At the r2SCAN+rVV10 level, SnSbBS₄ in P2₁ shows an electron effective mass of 0.58 electron masses.
At the r²SCAN level, Bi₃Fe₂ in R3̄c shows a mean Bader charge (Fe) of 0.22 e and a mean Bader charge (Bi) of -0.15 e.
At the r²SCAN level, GaY₆Se₅ in C2/m shows a mean Bader charge (Y) of 1.71 e, a mean Bader charge (Ga) of -2.29 e and a mean Bader charge (Se) of -1.59 e.
At the r²SCAN level, MgAl2O4 in Imma shows a nearest neighbours (Al–O) of 1.78 Å and a nearest neighbours (Mg–O) of 2.01 Å.